DFT results

Q: What does r²SCAN give for InGa2BSb3P [Cm] (+2% biaxial strain in the (010) plane)?
A: The avg. in-plane stress (+ = tension) is 2.160 GPa.

Q: What does r²SCAN give for orthorhombic Sr2TaNO3 [Cmcm] (-3.6% biaxial strain in the (010) plane, other dimensions held)?
A: The avg. in-plane stress (+ = tension) is -14.70 GPa.

Q: What does r2SCAN+D3(BJ) give for monoclinic Mo3SSe4Te [Cm] (-3.6% biaxial strain in the (100) plane, other dimensions held)?
A: The avg. in-plane stress (+ = tension) is -7.188 GPa.

Task: estimate the HSE06 result for zincblende HgSe [F-43m] (-1% biaxial strain in the (110) plane).
Answer: avg. in-plane stress (+ = tension) -0.723 GPa

Task: estimate the PBEsol result for WSe3 [Pm-3m] (+2.4% biaxial strain in the (001) plane).
Answer: avg. in-plane stress (+ = tension) 3.863 GPa

Q: What does r²SCAN give for trigonal In2GaTe3 [P-3m1] (+2% biaxial strain in the (0001) plane, other dimensions held)?
A: The avg. in-plane stress (+ = tension) is 1.780 GPa.

Q: What does LDA give for rhombohedral InGaNAs [R3m] (-2% biaxial strain in the (0001) plane)?
A: The avg. in-plane stress (+ = tension) is -3.276 GPa.

Task: estimate the SCAN+rVV10 result for α-SnS [Pnma] (+3% biaxial strain in the (001) plane).
Answer: avg. in-plane stress (+ = tension) 1.101 GPa

Task: estimate the PBEsol result for Sr2AlO3H [I4mm] (-3% biaxial strain in the (110) plane).
Answer: avg. in-plane stress (+ = tension) -8.618 GPa

Q: What does HISS give for monoclinic SnSi4Ge2C [Cm] (-3% biaxial strain in the (001) plane)?
A: The avg. in-plane stress (+ = tension) is -5.056 GPa.

Q: What does r²SCAN give for monoclinic Ag3As11 [Cm] (-1% biaxial strain in the (001) plane) (remark: doubtful: a label or description may not fit the structure that was computed)?
A: The avg. in-plane stress (+ = tension) is -0.711 GPa.

Q: What does HSE06 give for Ba2Rh2Zn [R-3m] (-2.4% biaxial strain in the (0001) plane, other dimensions held)?
A: The avg. in-plane stress (+ = tension) is -3.656 GPa.

Task: estimate the HSE06+D3(BJ) result for tetragonal ZrTe [P4/nmm] (-2.4% biaxial strain in the (001) plane).
Answer: avg. in-plane stress (+ = tension) -6.300 GPa

Task: estimate the MS-B86bl result for In2SnBi2 [C2/m] (+1% biaxial strain in the (100) plane).
Answer: avg. in-plane stress (+ = tension) 0.522 GPa

Q: What does PBEsol give for tetragonal TiGeO4 [I-4m2] (-3.6% biaxial strain in the (110) plane, other dimensions held)?
A: The avg. in-plane stress (+ = tension) is -17.30 GPa.

Task: estimate the PBEsol result for orthorhombic Ba2Zn4Bi3P [C222] (+3% biaxial strain in the (001) plane).
Answer: avg. in-plane stress (+ = tension) 2.314 GPa